GaFeHf₄ [P4/mcc, no. 124], aluminum atom occupying a gallium lattice site (Al_Ga), 1 out of 4 by DFT (r2SCAN) => length of lattice vector a 6.435 Å, cell parameter along the c axis 5.560 Å, average bond length at the dopant site (10 nearest neighbors) 2.874 Å, relative change in mean atomic volume 0.387 %
NiBa₃O₄ [R3̄c, no. 167], titanium atom occupying a nickel lattice site (Ti_Ni), 1 out of 4 by DFT (PBEsol) => total spin moment ms of the cell 6 μB
Al₅Cu [P4/mmm, no. 123], (101) surface, 13.6 Å thick film by HISS (remark: doubtful: it includes the strain energy of another functional's geometry) => specific surface energy 1.18 J m-2
In2Al2Se3Te [Pm] by r2SCAN+D3(BJ) => density 4.699 g/cc, average nearest-neighbor distance 2.510 Å, length of lattice vector a 6.826 Å, cell parameter along the b axis 3.923 Å, cell parameter along the c axis 8.847 Å, angle between the a and c axes of the conventional cell 104.9 deg
GaCuPd [I4mm, no. 107], (100) surface, 4.6 Å thick film by BEEF-vdW => workfunction 4.75 eV
SrAgBi [P63mc], (11-20) surface, 7.3 Å film by DFT (PBEsol) => electron affinity 3.71 eV
Zn₅HgTe₆ [P4̄m2, no. 115], neutral tellurium vacancy defect (v_Te) (site 2 of 3), 24-atom simulation cell by GW (G0W0 from r2SCAN) => theoretical largest energy gap near the Fermi level 1.752 eV, theoretical energy gap between occupied and unoccupied states 1.752 eV
Ni₅Si [Pmmn, no. 59], (001) surface, 9.8 Å thick film by HSE03 (remark: doubtful: it includes the strain energy of another functional's geometry) => specific surface energy 1.88 J m-2
Ti6Al2O [Fm-3m], W substituting for Ti, 1 in 24 by DFT (r2SCAN) => theoretical energy gap between occupied and unoccupied states 0.000 eV
Mo₃B₂ [P4/mbm, no. 127], platinum atom occupying a molybdenum lattice site (Pt_Mo) (12-fold site), 1 out of 18 by DFT (r2SCAN) => average DOS within approximately ±0.4 eV of the Fermi level 0.459 states/eV per atom
TaTiB₃ [Cmcm, no. 63], neutral tantalum vacancy defect (v_Ta), 50-atom simulation cell by DFT (r2SCAN) => average DOS within approximately ±0.4 eV of the Fermi level 0.208 states/eV per atom
Nb₇BaO₉ [P4/mmm, no. 123], chlorine atom occupying an oxygen lattice site (Cl_O) (site 1 of 4), 1 out of 18 by r2SCAN+rVV10 => ΔE_sub 3.31 eV
Cr2PdTe6 [P-31m], sheet, 1 layer by r2SCAN+rVV10 => E_form -0.24 eV/atom
PuRb₂O₂Cl₄ [C2/m, no. 12], nitrogen atom occupying an oxygen lattice site (N_O), 12.5% N substitution by hybrid DFT (HSE06) => total spin moment ms of the cell 7 μB, maximum site-projected spin moment 2.263 μB
CuSrNaF₆ [P312, no. 149] by DFT (r2SCAN) => theoretical largest energy gap near the Fermi level 4.763 eV, theoretical energy gap between occupied and unoccupied states 2.181 eV
SnInZn [F4̄3m, no. 216], (110) surface, 13.9 Å thick film by DFT (r2SCAN) => workfunction 4.21 eV
ordered In₀.₄Al₀.₆N [I4̄m2, no. 119], neutral oxygen interstitial (Oᵢ), 50-atom simulation cell by DD-PBE0 => theoretical largest energy gap near the Fermi level 2.854 eV, theoretical energy gap between occupied and unoccupied states 2.854 eV
AgZn2Ga [P4/mmm], (110) surface, 4.8 Å film by hybrid DFT (HSE06) => average DOS within approximately ±0.2 eV of the Fermi level 0.229 states/eV per atom
YAu2Ga2 [P4/nmm] by DFT (r2SCAN) => E_form -0.67 eV/atom
Y6In3O2 [I4/mmm] by MACE-MPA-0 (machine-learned potential) (remark: without LO-TO splitting) => ω_max(Γ) 299 cm^-1
Sn₅Ag [Fmmm, no. 69], neutral antisite silver on the tin sublattice (Ag_Sn) (site 2 of 3), 24-atom simulation cell by TM => average DOS within approximately ±0.4 eV of the Fermi level 0.464 states/eV per atom
Ga₈PAs₄Sb₃ [Cm, no. 8], neutral gallium vacancy defect (v_Ga) (site 5 of 8), 32-atom simulation cell by DFT (PBEsol) (remark: doubtful) => total spin moment ms of the cell 0.000 μB, maximum site-projected spin moment 0.000 μB
Ni₅Pt₂Fe₂Mn [P4/mmm, no. 123] by TM => average DOS within approximately ±0.4 eV of the Fermi level 1.104 states/eV per atom, spin polarisation near the Fermi level -34.88 %, maximum site-projected spin moment 3.460 μB
PtK₄P₂ [R3̄m, no. 166], strontium atom occupying a potassium lattice site (Sr_K) (6-fold site), 1 out of 16 by r2SCAN+rVV10 => ΔE_sub -1.36 eV
ScNa₃Br₆ [P3̄1c, no. 163], (0001) surface, 6.5 Å thick film by hybrid DFT (HSE06) => theoretical lowest direct bandgap 5.019 eV
ordered CdSe₀.₅Te₀.₅ [Cm, no. 8] by hybrid DFT (HSE06) => theoretical largest energy gap near the Fermi level 1.323 eV, theoretical energy gap between occupied and unoccupied states 1.323 eV
LaBaNO [Pca2₁, no. 29] by r2SCAN+D3(BJ) (remark: doubtful: it relaxed to a cell whose proportions differ from the given one's by over 8%) => electron effective mass m* 0.46 m_e
W₅Ta₂Ti [I4/mmm, no. 139], neutral antisite tungsten on the titanium sublattice (W_Ti), 32-atom supercell, referenced to the pure elements by DFT (r2SCAN) => defect formation energy -0.44 eV
Sc2Cu3Al [P63/mmc], neutral Al-on-Sc antisite, 36-atom cell by r2SCAN+rVV10 => average DOS within approximately ±0.4 eV of the Fermi level 0.607 states/eV per atom
HfNb2Mo8 [C2/m], (100) surface, 7.8 Å film by hybrid DFT (HSE06) => average DOS within approximately ±0.2 eV of the Fermi level 0.708 states/eV per atom
NiCuCs₂As₂ [P1, no. 1] by DFT (r2SCAN) => density 4.832 g/cc, average nearest-neighbor distance 2.710 Å, average distance d_avg from Cu to the 5 nearest atoms 2.392 Å, average distance d_avg from Ni to the 5 nearest atoms 2.379 Å
SrCuInSe3 [P21/m] by hybrid DFT (HSE06) => E_form -1.07 eV/atom